DFT results

At the RPBE level, a single Zn adatom at an A step (with a square microfacet) of Ir(111) (remark: the same calculation in r2SCAN+rVV10 missed its lab check on barriers) shows an energy barrier for adatom hops across the upper terrace of 0.098 eV, a ledge diffusion barrier, hopping at the foot of the step of 0.530 eV, an E_a for step descent by hopping (initial state at the upper step edge) of 0.020 eV and a step-edge (Ehrlich–Schwoebel) barrier for interlayer hopping, descent saddle minus terrace saddle of -0.116 eV.
At the PBEsol level, a single In adatom at an A step (with a square microfacet) of Os(0001) (remark: the same calculation in r2SCAN+rVV10 missed its lab check on barriers) shows an energy barrier for adatom hops across the upper terrace of 0.060 eV, a ledge diffusion barrier, hopping at the foot of the step of 0.481 eV, an E_a for step descent by hopping (initial state at the upper step edge) of 0.006 eV and a step-edge (Ehrlich–Schwoebel) barrier for interlayer hopping, descent saddle minus terrace saddle of 0.063 eV.
At the RPBE level, a single Ta adatom at a close-packed step on vicinal Nb(110) (remark: the same calculation in r2SCAN+rVV10 missed its lab check on barriers; the slab's magnetism may be an artefact) shows an energy barrier for adatom hops across the upper terrace of 0.328 eV, a ledge diffusion barrier, hopping at the foot of the step of 0.448 eV, an E_a for step descent by hopping (initial state at the upper step edge) of 1.719 eV, a step-edge (Ehrlich–Schwoebel) barrier for interlayer hopping, descent saddle minus terrace saddle of 1.211 eV, a step-descent barrier by exchange, from the upper step edge of 0.271 eV and an Ehrlich-Schwoebel (ES) barrier, exchange mechanism, as descent saddle minus terrace saddle of -0.237 eV.
According to PBEsol, a single In adatom at a close-packed step on vicinal Pt(100) (remark: the same calculation in r2SCAN+rVV10 missed its lab check on barriers) has an energy barrier for adatom hops across the upper terrace of 0.624 eV, a ledge diffusion barrier, hopping at the foot of the step of 0.419 eV, an E_a for step descent by hopping (initial state at the upper step edge) of 0.710 eV, a step-edge (Ehrlich–Schwoebel) barrier for interlayer hopping, descent saddle minus terrace saddle of 0.170 eV, a step-descent barrier by exchange, from the upper step edge of 1.038 eV and an Ehrlich-Schwoebel (ES) barrier, exchange mechanism, as descent saddle minus terrace saddle of 0.498 eV.